Q: What does GGA-PBE give for HfTi4N5 [I4/m]?
A: The D(E) averaged from about 0.4 eV below to about 0.4 eV above EF is 0.438 states/eV per atom.

Q: What does GGA-PBE give for a neutral vanadium-on-tantalum antisite in TaVO₄ [Cmmm] (cell size N_atoms = 24)?
A: The D(E) averaged from about 0.4 eV below to about 0.4 eV above EF is 0.468 states/eV per atom, the spin polarization near EF is 99.56 %, the net spin magnetic moment per cell is 8 Bohr magnetons and the maximum spin magnetic moment on a single atom is 1.661 Bohr magnetons.

Q: What does r2SCAN meta-GGA give for titanium on the niobium site (TiNb) in NbTa₃Hf₂N₆ [P6̄m2] (1 of 4 replaced)?
A: The D(E) averaged from about 0.4 eV below to about 0.4 eV above EF is 0.268 states/eV per atom.

Task: estimate the GGA-PBE result for a neutral hafnium-on-zirconium antisite (HfZr) in ZrHf₃N₄ [Cm] (cell size N_atoms = 40).
Answer: D(E) averaged from about 0.4 eV below to about 0.4 eV above EF 0.250 states/eV per atom